1. SrSn (Cmcm), r2SCAN structure, axes c < a < b: LAK + Boltzmann transport with a constant relaxation time (remark: the same calculation in r2SCAN missed its lab check on Hall coefficients for a constant mean free path; the mean Hall coefficient's sign depends on the scattering that is assumed; so anisotropic that a polycrystal's value can lie far from the mean) ordinary Hall coefficient R0 at 295 K in a weak field parallel to a (negative for electron-like carriers) -6.23 ×10⁻¹⁰ m³/C, ordinary Hall effect (OHE) coefficient in a weak b-axis magnetic field at 295 K (negative for electrons) 23.3 ×10⁻¹⁰ m³/C, ordinary Hall resistivity per unit field ρH/B at 295 K for weak B along c (negative for electron-like conduction) 4.33 ×10⁻¹⁰ m³/C, direction-averaged ordinary low-field Hall coefficient RH at 295 K (negative for electrons) 7.15 ×10⁻¹⁰ m³/C
2. bare Mo(110), reaction MoO2Cl2 → MoO2Cl* + Cl* at a full inhibitor layer of acetylacetone (enol) (bound by Hacac → C5H7O2* + ½ H2; 3.3 per nm²), 1.54 nm² cell, gas at 10 Pa: transition-state theory on rev-vdW-DF2//r2SCAN+rVV10 (remark: not checked against measurements; an unconfirmed saddle; the adsorbed precursor is ionized, so this holds only at about one per cell; the product can fall back, so it assumes a further step that takes 1 s; with estimated vibrations) log₁₀ of the net reaction rate per surface site (s⁻¹) at 250 °C, side reactions ignored -20.7, log₁₀ of the net reaction rate per surface site (s⁻¹) at 400 °C, side reactions ignored -19.3, log₁₀ of the net reaction rate per surface site (s⁻¹) at 550 °C, side reactions ignored -18.3
3. monoclinic ZrO2, space group P21/c, with Te substituted on 6.25% of the cation sublattice, stress-free, one quasi-random Zr30Te2O64 cell: PBEsol (remark: not checked against measurements) one third of the trace of the optical dielectric tensor 5.45
4. cleavage of iodine from surface-bound SiHI3, with SiHI2 and I both staying adsorbed, on CoSi2(111) terminated by silicon: harmonic transition-state theory on RPBE//rev-vdW-DF2 (remark: the reactant is unbound in this method, so this means little) log10(kf/s⁻¹) at 200 °C 6.7, log10(kf/s⁻¹) at 300 °C 7.8, log10(kf/s⁻¹) at 400 °C 8.5